formula	symmetry	case	functional	average DOS within approximately ±0.4 eV of the Fermi level [states/eV per atom]
NiTiSi2	Pmmm	substitutional niobium impurity at the titanium site (Nb_Ti), sublattice concentration 1/8	PBEsol	0.502
Si2CGe	P-4m2	-	PBE	0.148